Computed values

With DFT-r2SCAN, we obtain for Na₂In (No. 20) (r2SCAN cell and atomic positions, with b > c > a) (remark: its Fermi surface is small, so slight doping could change this greatly) a ballistic conductance per unit area across the (111) plane of 0.0249 ×10¹⁵ S/m².
With r2SCAN ΔSCF on r2SCAN+rVV10 geometries, we obtain for a surface Si atom (bonded to 3 Si, and to Cl of the adsorbate; 0.3 Å below the adsorbate-free surface's top heavy atom) beside reacted Si2Cl6 (split into Cl5Si2 (on Si) and Cl (on Si)) on clean Si(100)-p(2×2) with buckled dimers (coverage 0.85 × 10¹⁴ cm⁻²) (remark: its lab check passed, but had no case like this; other products may be lower) a Si 2p3/2 core ionization energy (relative to the vacuum level of the surface with no adsorbate, calibrated using one experimental peak) of 105.13 eV, a XPS chemical shift of Si 2p3/2 from the substrate component of 0.89 eV, a Si 2p3/2 BE shift from the substrate line (initial-state part only) of 0.69 eV and a screening component of the substrate-referenced silicon 2p3/2 binding-energy shift of 0.20 eV.
With LAK on r2SCAN geometries, we obtain for an O atom (bonded to 1 In, 1 Ga and 1 Zn; 3.27 Å from the defect) at interstitial H (charge +1; as a hydroxyl; nearest metals In at 2.4 Å, In at 2.7 Å, Zn at 2.8 Å, Ga at 2.8 Å and In at 2.9 Å) in amorphous InGaZnO4 (remark: such values missed their lab check; a learned potential made the glass; the sign means little, as η is near 1) a ¹⁷O NMR quadrupolar coupling parameter C_Q of -3.36 MHz.
With RPBE ΔSCF on r2SCAN+rVV10 geometries, we obtain for a C atom (bonded to 2 H, O and C) of intact adsorbed EtOH on Ru(0001)-(2×2) with 0.25 ML of O in hcp sites (coverage 0.99 × 10¹⁴ cm⁻²) a binding energy of the C 1s photoemission line (zero at the Fermi level, calibrated using one measured line) of 286.40 eV.
With ωB97X-D3(BJ), we obtain for the vapor-phase conversion of Co(CH₂CHCH₂)(CO)₃ to Co(N(CH₃)₂)(CO)₃ by ligand exchange with SiH₃N(CH₃)₂ (byproduct SiH₃CH₂CHCH₂) a newly formed Si–C bond distance in product 2 of 1.88 Å, a Mayer bond order of the new Si-C bond in the second product of 1.03 and a Hirshfeld charge on Si in the second product of 0.31 e.
Calculations on Al(C2H5)Cp adsorbed on Al-terminated RuAl(100) with rev-vdW-DF2 yield a smallest bond length between Al of the adsorbate and Ru of the surface of 2.52 Å, a shortest Al(adsorbate)–Al(surface) bond length of 2.54 Å, a smallest bond length between C of the adsorbate and Al of the surface of 2.21 Å, a largest Al-C bond length inside the adsorbate of 2.15 Å and a d_max(C-C) within the adsorbate of 1.61 Å.
With r2SCAN+rVV10, we obtain for 2,2,6,6-tetramethyl-3,5-heptanedione (enol) adsorbed on bare Cu(111) (molecular adsorption, coverage 0.67 nm⁻²) a substrate deformation energy E_def,sub of 0.04 eV, an adsorbate contribution to the deformation energy of 0.12 eV, an interaction energy of the deformed adsorbate and surface of -1.17 eV and a nonlocal vdW term of the adsorption energy of -0.76 eV.
With a collision-limit estimate on ωB97M(2)//PBE0-D3(BJ), we obtain for the gas-phase reaction Ta(vinyl)F4 → TaF4 + vinyl (remark: not checked against measurements) a common logarithm of an upper bound on the high-pressure-limit rate constant in s⁻¹ at 200 °C of -17.5, a common logarithm of an upper bound on the high-pressure-limit rate constant in s⁻¹ at 300 °C of -11.1 and a common logarithm of an upper bound on the high-pressure-limit rate constant in s⁻¹ at 400 °C of -6.7.
With DD-RSH-CAM, we obtain for an Oᵢ center in ScAl₇N₈ (No. 8) (chemically ordered alloy) (remark: a lower state may be missing; this method missed its lab check) a (0/+1) thermodynamic transition level above the valence band edge of 1.78 eV, a (0/+1) thermodynamic transition level below the conduction band edge of 4.23 eV, a (−2/0) thermodynamic transition level above the valence band edge of 3.79 eV and a (−2/0) thermodynamic transition level below the conduction band edge of 2.22 eV.
Calculations on breakdown of CH₃OH* into CH₃* and OH* on an Mo(110) surface carrying a preadsorbed F layer of 10.7 atoms per nm² (in-plane cell area 1.12 nm²) with rev-vdW-DF2 (remark: this method missed its lab check on clean surfaces' barriers; the layer has a lower arrangement that the search missed; counts from the reactant's rearranged layer; the top may be too high, as its layer is in a higher form than the reactant's) yield a reverse activation barrier from the separately adsorbed products of 2.61 eV and a ΔETS relative to the clean surface (gas-phase reference for both) of 0.03 eV.
With r2SCAN + T-matrix and Boltzmann transport, we obtain for C on O's site in alpha-Al2O3 (R-3c) (charge -2, no free-carrier scattering, 1e20 defects/cm³) (remark: this method missed its lab check on dopants that give free carriers; the defect's scattering is probably a little low; the change in the bonds probably reaches beyond the atoms calculated) a mean defect-induced phonon scattering rate at 2 THz of 0.41 ns⁻¹, a mean defect-induced phonon scattering rate at 3 THz of 2.1 ns⁻¹, a mean defect-induced phonon scattering rate at 4 THz of 7.4 ns⁻¹, a mean defect-induced phonon scattering rate at 6 THz of 110 ns⁻¹, a mean defect-induced phonon scattering rate at 8 THz of 140 ns⁻¹ and a mean defect-induced phonon scattering rate at 12 THz of 170 ns⁻¹.
With DFT-HSE06, we obtain for an O dangling bond (backed by one Si) near the interface of SiO2 on the polar faces of 4H-SiC (3.3 Å into the amorphous SiO2 from interface 1, the Si face, (0001), of 4H-SiC against SiO2, total charge 0, reaction: O-H + H′2 → O-H′ + HH′) (remark: one path at one site in one model; this method missed its lab check) an activation energy of the forward reaction of 3.13 eV, an activation energy of the reverse reaction of 3.19 eV and an energy difference between final and initial states, E_f − Ei of -0.06 eV.